{"compound": "a-SiO2 with OH (reconstructed) + 0.7 HF nm⁻²", "system": "recoil ejection of SiF(OH) from the surface, centre-of-mass kick of 15.68 eV on SiF(OH) along the outward normal, anchored by 2 Si-O bonds, Si 2.58 Å under the highest atom, 1.45 nm² cell, 0 K, one trajectory, fragment defined as the kicked atoms plus attached ligands, excluding any that came off", "method": "r²SCAN molecular dynamics", "remark": "a learned potential made the glass", "Δz_frag at t = 7.88 fs [angstrom]": 0.52, "Δz_frag at t = 17.37 fs [angstrom]": 1.06, "Δz_frag at t = 29.22 fs [angstrom]": 1.55, "Δz_frag at t = 46.73 fs [angstrom]": 2.00, "Δz_frag at t = 75.65 fs [angstrom]": 2.51, "Δz_frag at t = 110.39 fs [angstrom]": 3.01}